DFT results

| Crystal | Symmetry | System | Theory | Remark | Result |
|---|---|---|---|---|---|
| HgZnS2 | P2 | -1.2% uniaxial strain along [001] | PBEsol | - | me* 0.13 m_e |
| SrMg2N2 | P-3m1, trigonal | - | HSE06 | - | theoretical minimum direct band gap 2.760 eV |
| Na4RuO4 | I4/m, tetragonal | - | SevenNet-0 (machine-learned potential) | without LO-TO splitting | highest Γ-point phonon frequency 583 1/cm |
| Ga5AlN6 | R3, rhombohedral | - | LDA | doubtful: it includes the strain energy of another functional's geometry | E_form -0.94 eV/atom |